Formula; Space group; Functional; R2SCAN gap without the coupling [eV]
Tl5Nb2S4Cl9; Immm; DFT (r2SCAN); 1.68
Ba2Ga6O11; Pnnm; DFT (r2SCAN); 3.49